DFT results

*CH2C(C)C(CH)CH2 → *CH2C(C)C(C)CH2 + *H over Ru(10-15) by r²SCAN+rVV10//rev-vdW-DF2 (remark: the same calculation in rev-vdW-DF2 missed its lab check) → Ea from the adsorbed reactant 0.40 eV
reaction Ir(MeCp)(chd)* → Ir(cyclo[C(CH2)CHCHCHCH])(chd)* + H* on Ir(111) precovered with 5.0 O per nm², 1.61 nm² cell, chd: 1,3-cyclohexadiene by r²SCAN+rVV10//rev-vdW-DF2 (remark: the same calculation in rev-vdW-DF2 missed its lab check on clean surfaces' barriers) → Ea from the adsorbed reactant 0.70 eV, change in transition-state energy from the clean surface, with both energies relative to the gas -0.08 eV
*CHC(O)CHC(C)O → *CC(O)CHC(C)O + *H over Rh(211) by r²SCAN+rVV10//rev-vdW-DF2 (remark: the same calculation in rev-vdW-DF2 missed its lab check; the slab's lower magnetic state isn't used) → Ea from the adsorbed reactant 0.52 eV
elementary step CHCHO* + * → HCO* + CH* on Mo(321) by rev-vdW-DF2 (remark: this method missed its lab check) → Ea from the adsorbed reactant 0.91 eV
surface reaction SiClF* → SiCl* + F* on the Ni-terminated δ-Ni2Si(100) surface (axes b < a < c) by RPBE//rev-vdW-DF2 → Ea from the adsorbed reactant 1.00 eV
dissociation of SiHBr* into SiBr* and H* on the Si-terminated TiSi(210) surface (lattice parameters b < c < a) by r²SCAN+rVV10//rev-vdW-DF2 (remark: the same calculation in rev-vdW-DF2 missed its lab check) → Ea from the adsorbed reactant 0.54 eV